DFT results

amorphous SiO2 with 4.1 OH per nm², band of the Hf-O stretch of O bonded to C and Hf (mixed with the O-C stretch of CH3 bonded to O; one mode per cell) at the reacting site after the step O-H* + O-Hf(OMe)3* → (O)2Hf(OMe)2* + MeOH (earlier: Hf(OMe)4 monomer binds at O-H and loses OMe as MeOH), 1.5 nm² cell; DFT-PBEsol (remark: not checked against measurements; one small patch, and a learned potential made the glass; the product may have lower forms); infrared intensity per cell for polarization perpendicular to the surface 40 km/mol